DFT results

tetragonal Pd9NiSn2 (P4/mmm), Cd at the Pd position (site 2 of 4), 2.78% Cd doping by DFT-PBEsol -> unit-cell edge length a 3.934 Å, cell length c 11.72 Å, mean distance between the dopant and its 12 nearest neighbours 2.841 Å
Ca2Rh3Al (R-3m), In substituting for Al, 1 in 4 by DFT-HSE06 -> near-Fermi-level density of states (DOS, window half-width ≈ 0.4 eV) 0.392 states/eV per atom
Sr5Pb3F (Fmmm), N substituting for F, 1 in 4 by r2SCAN+rVV10 -> near-Fermi-level density of states (DOS, window half-width ≈ 0.4 eV) 0.628 states/eV per atom
(001)-oriented orthorhombic NbNiB2 surface (Pnma), 4.1 Å thick layer by DFT-r2SCAN -> surface energy σ 3.03 J m-2
TaNb11, (001) slab, slab thickness of about 15 Å by rev-vdW-DF2 -> near-Fermi-level density of states (DOS, window half-width ≈ 0.2 eV) 1.107 states/eV per atom
(100)-oriented tetragonal CsAgCdTe2 surface (I-4m2), 4.6 Å thick layer by N12-SX -> VBM depth below vacuum 4.56 eV
monoclinic Hf5TiCN5 (Pm), neutral C on the N site (site 4 of 5), supercell size: 24 atoms, reference: pure elements by DFT-HSE06 (remark: doubtful: it includes the strain energy of another functional's geometry) -> E_form 1.01 eV
LaRhSb2, (100) slab, ~13 Å thick, indexed on the ordered crystal's axes, outermost La replaced by Lu by DFT-PBEsol -> average nearest-neighbour interatomic distance 2.802 Å, thickness t measured between outermost atomic centres 11.41 Å, distance from a substituted site to the nearest host atom in the film 2.892 Å